Simulation summary

1. slab model of the orthorhombic Pca21 Hf0.5Zr0.5O2 (101) surface (free-standing, 8 cation layers), 1:1 replacement of O with NH on both faces, 1 per face per 37 Å² cell, Hf and Zr occupying alternate planes, polar along c: r2SCAN+rVV10 (remark: not checked against measurements; includes the effect of the field from its faces' net charge) excess energy per surface area (mean of both faces, relative to the crystal and free NH3 and H2O at 0 K) 2.632 J/m², energy relative to the bulk monoclinic (P21/c) phase and free NH3 and H2O at 0 K 794.5 meV per cation, energy change from the bare film (per O replaced by NH, taking up NH3 and giving off H2O, negative if favorable) 0.977 eV
2. slab model of the orthorhombic Pca21 HfO2 (001) surface (free-standing, 6 cation layers), polar c axis, 2 H2O adsorbed on each surface per 26 Å² cell, surfaces labeled by the as-cut polarization: PBEsol on r2SCAN+rVV10 geometries (remark: not checked against measurements; the film left that phase as it relaxed, and what it became depends on the search) excess energy per surface area (mean of both faces, relative to the crystal and free H2O at 0 K) -0.316 J/m², energy relative to the bulk monoclinic (P21/c) phase and free H2O at 0 K -26.1 meV per cation
3. slab model of the orthorhombic Pca21 ZrO2 (111) surface (free-standing, 5 cation layers), c as the polar axis, negative surface decorated with H⁺ and positive surface with OH⁻, 1 of each per 1×2 cell of area 92 Å²: LDA on r2SCAN+rVV10 geometries (remark: not checked against measurements; includes the effect of the field from its faces' net charge) excess energy per surface area (mean of both faces, relative to the crystal and free H2O at 0 K) 1.294 J/m², energy relative to the bulk monoclinic (P21/c) phase and free H2O at 0 K 409.5 meV per cation, energy change from the bare film (per pair of charges put on the faces, taking up H2O, negative if favorable) -2.746 eV